Calculated properties

Li6Ir2Ge (lithium iridium germanide) (space group R-3m, rhombohedral) by DFT-r2SCAN → resistivity times mean free path along worst axis 38.0 ×10⁻¹⁶ Ω m²
CaRuAl4Si2 (space group P4/mmm) by DFT-r2SCAN → resistivity times mean free path along worst axis 21.7 ×10⁻¹⁶ Ω m²
Ba2Pt9Al16 intermetallic (space group Immm, orthorhombic) by DFT-r2SCAN → resistivity times mean free path along worst axis 49.6 ×10⁻¹⁶ Ω m²
Sn2Sb (tin antimonide) (space group I4/mmm, tetragonal) by r²SCAN+rVV10 → resistivity times mean free path along worst axis 13.3 ×10⁻¹⁶ Ω m²
Ca2Ir2ZnSn3 intermetallic (space group Cm, monoclinic) by DFT-r2SCAN → resistivity times mean free path along worst axis 27.1 ×10⁻¹⁶ Ω m²
Pd4As3Se5 (space group R3, rhombohedral) by DFT-r2SCAN → resistivity times mean free path along worst axis 29.5 ×10⁻¹⁶ Ω m²
ScTi2Al5 (space group I4/mmm) by DFT-r2SCAN → resistivity times mean free path along worst axis 20.0 ×10⁻¹⁶ Ω m²
Ba5Ag2Au5 intermetallic (space group C2/m, monoclinic) by DFT-r2SCAN → resistivity times mean free path along worst axis 49.7 ×10⁻¹⁶ Ω m²
Sc6Sb5Te (space group C2/m) by r²SCAN+rVV10 → resistivity times mean free path along worst axis 34.6 ×10⁻¹⁶ Ω m²
TiFe14Ga intermetallic (space group Cmmm, orthorhombic) by DFT-r2SCAN → resistivity times mean free path along worst axis 14.4 ×10⁻¹⁶ Ω m², spin polarisation of current 45 %
Mg2RhAg intermetallic (space group P4/mmm, tetragonal) by DFT-r2SCAN → resistivity times mean free path along worst axis 14.8 ×10⁻¹⁶ Ω m²
Sr3In2Ge4 (space group C2/m) by DFT-r2SCAN → resistivity times mean free path along worst axis 354 ×10⁻¹⁶ Ω m²
ScAgAl (space group P-6m2) by DFT-r2SCAN → resistivity times mean free path along worst axis 15.7 ×10⁻¹⁶ Ω m², spin polarisation of current 12 %
BaScGa intermetallic (space group P4/nmm, tetragonal) by DFT-r2SCAN → resistivity times mean free path along worst axis 239 ×10⁻¹⁶ Ω m²
HfZrZn2In (space group Amm2) by DFT-r2SCAN → resistivity times mean free path along worst axis 21.9 ×10⁻¹⁶ Ω m²
MgPdPt2B (magnesium palladium platinum boride) (space group P4/mmm, tetragonal) by DFT-r2SCAN → resistivity times mean free path along worst axis 14.7 ×10⁻¹⁶ Ω m²